Crystal	Case	Theory	Remark	Vertical level above valence band of amorphous HfO2 (charge -1 to 0) [eV]	Relaxation energy after the vertical transition (charge -1 to 0) [eV]	Mass-weighted displacement ΔQ between the charge states (0/-1) [amu^½ Å]
H_i near the a-HfO2/a-SiO2 interface	depth of 0.8 Å in amorphous SiO2 from interface 1, 1 O neighbor(s) in charge state +1, 1 Hf neighbor(s) in charge state -1	HSE06 hybrid DFT	one site in one model; a metastable level; includes a wider rearrangement of the stack; the H stays a proton, with its electrons on the stack's own atoms; not converged with the cell's size; this method missed its lab check; includes rebonding	0.03	2.42	27.4